Task: estimate the r²SCAN result for Y3PdGe2 [Pnma].
Answer: DOS at the Fermi level 0.37 per eV per atom and band-structure Sommerfeld coefficient γ_band 5.22 mJ/(mol K²)

Task: estimate the r2SCAN+rVV10 result for 197Au Mössbauer spectroscopy of Au2 Ba3 Sb4 Zn2 [P3̄m1].
Answer: Mössbauer quadrupole splitting of gold 4.76 mm/s, zz component of the Au electric-field-gradient tensor in its principal axis system 44.9 ×10²¹ V/m² and EFG asymmetry (Au) 0.00

Q: What does r2SCAN + spin-orbit coupling give for CuNiPtS4 [Imma]?
A: The Cu orbital moment for magnetization along the b axis is 0.004 μ_B and the Ni orbital moment for magnetization along the b axis is 0.053 μ_B.

Task: estimate the r2SCAN + spin-orbit coupling result for Fe8 Ga1 Ta3 [P3m1].
Answer: gallium orbital moment m_orb for S ∥ c -0.002 μ_B and gallium orbital moment m_orb for S ∥ a -0.005 μ_B

Q: What does r2SCAN+rVV10 give for the interface between NiAl(110) and MoB₂(011̄2)?
A: The angle of contact is 57 deg.

Task: estimate the r²SCAN result for 197Au Mössbauer spectroscopy of Au1 Ca1 Se3 Y1 [Cmcm].
Answer: Mössbauer quadrupole splitting of gold 1.39 mm/s, zz component of the Au electric-field-gradient tensor in its principal axis system 12.1 ×10²¹ V/m² and EFG asymmetry (Au) 0.69

Task: estimate the r²SCAN result for Remeika phase Sm₃Ir₄Sn₁₃.
Answer: zz component of the Ir electric-field-gradient tensor in its principal axis system 3.36 ×10²¹ V/m², EFG asymmetry (Ir) 0.00, Ir NQCC (absolute value) 66.3 MHz and frequency of the uppermost Ir NQR line 33.1 MHz

Task: estimate the r²SCAN result for Au2 Cs3 K1 O1 [Immm].
Answer: zz component of the Au electric-field-gradient tensor in its principal axis system -2.12 ×10²¹ V/m² and EFG asymmetry (Au) 0.67

Task: estimate the r2SCAN + spin-orbit coupling result for Ni1 Pd2 Rh1 [P4/mmm].
Answer: rhodium orbital moment m_orb for S ∥ c 0.095 μ_B, palladium orbital moment m_orb for S ∥ c 0.043 μ_B, rhodium orbital moment m_orb for S ∥ a 0.100 μ_B and palladium orbital moment m_orb for S ∥ a 0.040 μ_B

Task: estimate the r2SCAN+U+rVV10 result for Ba1 Cl4 Hg1 Mn1 [P2₁/m].
Answer: Hg NQCC (absolute value) 28.1 MHz and frequency of the uppermost Hg NQR line 15.2 MHz

Q: What does r2SCAN shifted to the HSE06 gap give for Hg1 O8 Ru1 S2 [P1̄]?
A: The refractive index n (λ = 589 nm) is 1.30.

Q: What does r²SCAN give for Au1 O6 Pt1 Sb1 [C2/c]?
A: The 46 component of the elastic stiffness tensor in Voigt notation is 12.4 GPa.

Q: What does r2SCAN+rVV10 give for Au1 Cs1 Te3 Th1 [Cmcm]?
A: The zz component of the Au electric-field-gradient tensor in its principal axis system is -3.81 ×10²¹ V/m² and the EFG asymmetry (Au) is 0.04.

Q: What does r2SCAN + spin-orbit coupling give for FePd6Cu5 [Cmmm]?
A: The magnetocrystalline anisotropy coefficient is 0.088 MJ/m³, the magnetocrystalline energy is 0.088 meV per magnetic atom, the μ₀H_K is 0.69 T, the magnetic hardness parameter κ is 1.04 and the BH_max limit is 21 kJ/m³.

Q: What does r2SCAN with HSE06 band edges give for Mg on Sc's site in double perovskite Ba2ScTaO6 [Fm-3m] (in the growth that favours it most)?
A: The formation energy E_f of the defect with charge +2 for a Fermi level at the top of the valence band is -0.09 eV, the formation energy E_f of the defect with charge 0 for a Fermi level at the top of the valence band is 1.04 eV and the formation energy E_f of the defect with charge -1 for a Fermi level at the top of the valence band is 1.61 eV.

Q: What does r²SCAN give for amorphous Fe76Si13B11 (remark: a learned potential made the glass)?
A: The Young's modulus is 154.907 GPa.

Task: estimate the r2SCAN + spin-orbit coupling result for Mn5 V3 [Cmmm].
Answer: magnetocrystalline anisotropy coefficient 0.0026 MJ/m³ and magnetocrystalline energy 0.0002 meV per magnetic atom

Task: estimate the r2SCAN + spin-orbit coupling result for Mn2Pd3Pt4 [C2/m].
Answer: manganese orbital moment m_orb for the [−0.03 0 1] spin direction 0.030 μ_B and Mn orbital moment for magnetization along the b axis 0.033 μ_B

Task: estimate the r²SCAN result for TaTeO5 [P1].
Answer: electron polaron effective mass 1.8 m₀

Q: What does r²SCAN give for Au1 Ga1 La1 [Imm2]?
A: The zz component of the Au electric-field-gradient tensor in its principal axis system is 47.6 ×10²¹ V/m², the EFG asymmetry (Au) is 0.11, the Au NQCC (absolute value) is 629 MHz and the frequency of the uppermost Au NQR line is 315 MHz.

Task: estimate the r²SCAN result for Mg1 O9 Os2 Sr3 [P3̄m1].
Answer: zz component of the Os electric-field-gradient tensor in its principal axis system -0.70 ×10²¹ V/m² and EFG asymmetry (Os) 0.00

Q: What does HSE06 + spin-orbit coupling give for hole carriers in Ba1 F6 Te1 [Fdd2] (remark: The holes are so heavy that they may hop rather than move in bands, which the calculation assumes)?
A: The largest ratio of power factor to scattering time at room temperature is 5.6 ×10¹⁰ W/(m K² s), the largest ratio of power factor to scattering time at 600 K is 5.2 ×10¹⁰ W/(m K² s) and the largest ratio of power factor to scattering time at 900 K is 4.8 ×10¹⁰ W/(m K² s).

Task: estimate the DD-RSH-CAM result for Se vacancy in PbSe [Cmcm] (remark: further charges may be stable).
Answer: (2+/0) defect level above the top of the valence band 0.85 eV and (2+/0) defect level below the bottom of the conduction band 0.36 eV

Q: What does r²SCAN give for Ru3 Sn1 Ta2 [Pmmm]?
A: The 5p orbital population per Sn atom (occupied states) is 2.6 and the band center ε_5p − E_F of occupied Sn states is -4.80 eV.